Calculated properties

formula	space group	system	method	remark	result
elementary step MoF6(ads) + SiI3(ads) → MoF5(ads) + SiFI3(ads) on Si-terminated hexagonal MoSi2(10-11)	-	-	r2SCAN+rVV10//rev-vdW-DF2	this method puts whole depositions too far uphill; the surface itself rearranges; an adsorbate has partly split	reaction energy (each species adsorbed separately) 0.08 eV
zinc-blende GaP	F-43m	Au on Ga's site, charge +1, spin 3/2, about Td symmetry, nucleus: P with 4 Ga at 2.36 to 2.37 Å, 5.95 Å from the atom with the most spin, mean of 12 alike	HSE06	the ground state is unsure	net spin on the atom (in its Voronoi cell) 0.041 electrons; net s spin on the atom (in its PAW sphere) 0.002 electrons; net p spin on the atom (in its PAW sphere) 0.025 electrons
initially unpassivated palladium (100) surface with chlorine adsorbed to an areal density of 13.2 atoms/nm²	-	reaction Cl(g) → Cl(surface), 1.21 nm² supercell	rev-vdW-DF2//r2SCAN+rVV10	r2SCAN+rVV10 missed its lab check; a rebuilt layer, which a real surface needn't reach; its electronic state is in doubt; r2SCAN+rVV10's magnetism here may be an artefact	mean reaction energy (from zero up to this coverage) -2.66 eV
Ta(110) with 0.8 Cl/nm² on the terrace	-	etch step *TaOCl2 + *Cl → TaOCl3(g) (the Ta is an adatom, and takes Cl from the terrace), 1.23 nm² supercell	r2SCAN+rVV10	not checked against measurements	reaction energy (to the separated products) 5.44 eV; reaction energy (to the adsorbed products, before desorption) 0.61 eV; desorption energy of the gaseous product 4.83 eV; reaction energy (to the adsorbed product in its lowest form found) 0.46 eV; desorption energy of the gaseous product (from its lowest adsorbed form found) 4.98 eV
Ir	Fm-3m	(111) cleavage through a layer of substitutional Ge on Ir sites, Γ_Ge = 3.91 nm⁻² (1 per 4 primitive 2D cells), cell charge q = 0, cleaved between atomic planes spaced by 2.22 Å	RPBE on rescaled r2SCAN geometries	not checked against measurements	change in the rigid work of separation per Ge atom (from the pure crystal's) -0.92 eV; peak traction (in rigid separation, estimated at r2SCAN's peak opening) 31.7 GPa; relative change in the peak traction (from the pure crystal's, estimated at r2SCAN's peak opening) -15.1 %
the reaction Ru(CH2CHCHCH2)(PhEt)* + O* → Ru(CH2CHCHCH2)* + cyclo[C(CH2CH3)(O)CHCHCHCHCH]* on Ru(0001) precovered with 5.0 O per nm²	-	1.59 nm² cell, PhEt: ethylbenzene	r2SCAN+rVV10//rev-vdW-DF2	the same calculation in rev-vdW-DF2 missed its lab check on clean surfaces' barriers; a pose with a barely broken bond is lower; an adsorbed state may be short-lived; the barrier may be far too high, as the path may not begin at the reactant's lowest pose; the barrier may be too low, as DFT didn't follow the whole path; DFT didn't follow the whole path	activation barrier from the separately adsorbed reactants 1.46 eV
RuHF4* dissociation to RuF4* + H* on the RuAl(110) surface exposing both Al and Ru	-	-	RPBE//rev-vdW-DF2	-	activation barrier from the adsorbed reactant 0.16 eV
fluorinated α-phase Al2O3(0001) with 15.3 F per square nanometre	-	reaction Al(CF3COO)2* + F* → Al vacancy + AlF(CF3COO)2(g) at a top Al atom (originally bonded to 3 O and 3 F), 1.37 nm² supercell	HSE06-D3(BJ)//r2SCAN+rVV10	not checked against measurements; a state may be metastable	desorption energy of the etch product 2.74 eV
a Ga dangling bond (backed by three N) near the interface of SiO2 on the polar faces of Al0.25Ga0.75N	-	0.6 Å into the Al0.25Ga0.75N from interface 1, the metal face, (0001), of Al0.25Ga0.75N against SiO2, total charge 0, reaction: Ga-H + H′2 → Ga-H′ + HH′	r2SCAN+rVV10 + transition-state theory with a kT/h prefactor	one path at one site in one model; more than one step, with one saddle converged; not checked against measurements	log10 of the zero-point-corrected forward rate per second (at 125 °C) 6.5; log10 of the zero-point-corrected forward rate per second (at 400 °C) 9.4; log10 of the zero-point-corrected reverse rate per second (at 125 °C) 6.5; log10 of the zero-point-corrected reverse rate per second (at 400 °C) 9.4
Si3N4 (amorphous, surface NH2: 4.3 nm⁻², surface NH: 4.3 nm⁻²)	-	etch step (*N)3SiF + HF(g) → (*N)2SiF2 + *NH (HF breaking the Si-N back bond, with a neighbouring group of the surface as the proton's relay), Si site, starting coordination 1 F (1.61 Å) + 3 N (1.74, 1.74, 1.75 Å), rupture of the 1.74 Å bond, lateral cell area 1.16 nm²	rev-vdW-DF2//r2SCAN+rVV10	not checked against measurements; its edge-sharing tetrahedra may be unusually reactive; one patch of a glass that a learned potential made; one site of one small amorphous model; the surface is metastable, as it has a lower form	reaction energy (from the separated reactants to the product) -1.04 eV
CH2OH adsorbed on Rh(111) precovered with 1.3 hfac per nm²	-	1.57 nm² cell, hfac: hexafluoroacetylacetonate	r2SCAN+rVV10//rev-vdW-DF2	the same calculation in rev-vdW-DF2 missed its lab check on clean surfaces; the slab's lower magnetic state isn't used	formation energy (against CH4(g), H2O(g) and H2(g)) 0.52 eV
hexagonal La2O3	P-3m1	Sb on La's site, charge +1, spin 1/2, about C3v symmetry, nucleus: La with 7 O at 2.38 to 2.78 Å, 5.3 Å from the atom with the most spin, mean of 3 alike	HSE06	this charge is never the stable one	net spin on the atom (in its Voronoi cell) 0.000 electrons
hydroxylated MgO(111) carrying 13.1 bridging OH per square nanometre, with adsorbed CH4	-	non-dissociative adsorption, θ = 1.09 nm⁻²	r2SCAN+rVV10	not checked against measurements	adsorption energy (negative if bound) -0.13 eV
α-cristobalite SiO2(101) with 4.9 single silanols per nm²	-	band of the symmetric C-H stretch of CH3 bonded to C (2 modes per cell) at the reacting site after the step O-H* + Hf(MeCp)2Me(OMe) → O-Hf(MeCp)2Me* + MeOH, 1.6 nm² cell	rev-vdW-DF2	such values missed their lab check in r2SCAN+rVV10; the product may have lower forms	harmonic wavenumber (intensity-weighted mean) 2938 cm-1
IrO2	P4_2/mnm	decohesion between adjacent (110) planes, rutile phase, oxygen termination on both faces, cut through a 0.74 Å interlayer gap	r2SCAN+rVV10 on r2SCAN geometries	not checked against measurements; may be of another magnetic state	relaxed work of separation (both faces together, in the 1×1 cell) 4.08 J/m²; rigid work of separation (both faces together, unrelaxed) 4.23 J/m²; peak traction (in rigid separation, estimated at r2SCAN's peak opening) 36.6 GPa
c-BN	-	copper atom occupying a boron lattice site, charge -1, spin 1/2, about Cs symmetry, nucleus: B with 4 N at 1.49 to 1.58 Å, 2.6 Å from the atom with the most spin	HSE06	in a test radical the isotropic part was over 25% off the all-electron value	principal ¹¹B hyperfine value (smallest in size) 0.09 MHz; principal ¹¹B hyperfine value (middle in size) 0.37 MHz; principal ¹¹B hyperfine value (largest in size) 4.28 MHz; core-polarization part of the isotropic ¹¹B hyperfine coupling -0.05 MHz
single Cl adatom on one-layer MoTe2	-	-	transition-state theory on HSE06//r2SCAN+rVV10 with r2SCAN+rVV10's prefactor	the same calculation in r2SCAN+rVV10 missed its lab check on barriers	rate per path of hopping in the easiest direction (25 °C) 5.9e+08 s⁻¹; rate per path of hopping in the easiest direction (100 °C) 3e+09 s⁻¹; rate per path of hopping in the easiest direction (250 °C) 1.9e+10 s⁻¹; rate per path of hopping in the easiest direction (400 °C) 5.4e+10 s⁻¹
HfO2(001) (monoclinic, aminated, 3.8 bridging NH2 + 3.8 bridging OH per nm²)	-	O atom (bonded to H and C, and to Hf of the surface; accepting an H bond from N, donating an H bond to O) of intact adsorbed EtOH, adsorbate coverage of 0.95 per nm²	r2SCAN ΔSCF on r2SCAN+rVV10 geometries	its lab check passed, but had no case like this; the surface is metastable, as it has a lower form	core-level O 1s binding energy (from the vacuum level of the adsorbate-free surface, calibrated to one measured line) 537.94 eV; core-level O 1s binding-energy shift (relative to the substrate's own line) 3.23 eV; initial-state part of the O 1s shift (relative to the substrate's own line) 1.87 eV; final-state (screening) part of the O 1s shift (relative to the substrate's own line) 1.36 eV
regular Si-Si bond near the SiO2/Si(001) interface (model 3)	-	1.6 Å into the Si from interface 1, total charge 0, reaction: Si-Si + HCl → Si-Cl + H-Si	r2SCAN+rVV10	one path at one site in one model; more than one step, with one saddle converged; not checked against measurements	energy of the transition state relative to the neutral site alone and HCl in the gas 1.60 eV
wurtzite GaN	P63mc	F on N's site next to S on N's site, net spin 1 μB at charge +2 and 0 μB at charge +1	HISS	one charge is never the lowest (negative U); the pair isn't bound at some charges; this method missed its lab check	transition level above valence band (+2/+1) 1.97 eV; transition level below conduction band (+2/+1) 2.09 eV
reaction Hf(N(CH3)2)3Cp(g) + SiH4(g) → HfSi(s) + 4 C2H4(g) + 3 HCN(g) + 4 H2(g)	-	-	rev-vdW-DF2	this method missed its lab check, putting depositions too far uphill	electronic reaction energy 8.13 eV; reaction free energy with each gas at 1 bar (200 °C) 0.96 eV; reaction free energy with each gas at 1 bar (300 °C) -0.33 eV; reaction free energy with each gas at 1 bar (400 °C) -1.62 eV
a-InGaZnO (In:Ga:Zn = 5:1:3)	-	O atom (bonded to 1 Ga and 2 Zn; to 1 In, 1 Ga and 1 Zn without the defect; 2.97 Å from the defect) at interstitial H (charge -1; as a hydroxyl; nearest metals Ga at 2.3 Å, Zn at 2.4 Å, In at 2.7 Å, Zn at 2.8 Å and In at 2.9 Å)	LAK on r2SCAN geometries	such values missed their lab check; a learned potential made the glass; it may ionize in a larger cell; metals trap two of the electrons, and in HSE06 such forms are almost never as stable as charge +1; includes a lasting rearrangement of the glass	quadrupole coupling C_Q of ¹⁷O 4.07 MHz
the reaction Al(CH3)2(Cp)* → Al(CH3)(Cp)* + CH3* on Al-terminated Ni2Al3(10-11)	-	-	optB88-vdW//rev-vdW-DF2	the same calculation in rev-vdW-DF2 missed its lab check	energy of the transition state relative to the gas-phase reactant -1.41 eV
thermal ALD of Pt on Pt(111) using Pt(CH3)2(COD) followed by H2O	-	doses: 10 Pa for 2 s then 100 Pa for 10 s, with 5 s purges, cod: 1,5-cyclooctadiene	a mean-field microkinetic model on optB88-vdW//rev-vdW-DF2 (worse than guessing on published processes)	this model missed its lab check; the precursor already loosens a ligand as it lands; the model has no sink for the precursor's carbon, so any that stays limits growth; no growth of Pt, with solid C favoured; that may be false, as this functional puts deposition too far uphill	net Pt growth per cycle (100 °C) 0.00 atoms/nm²; net Pt growth per cycle (200 °C) 0.00 atoms/nm²; net Pt growth per cycle (300 °C) 0.00 atoms/nm²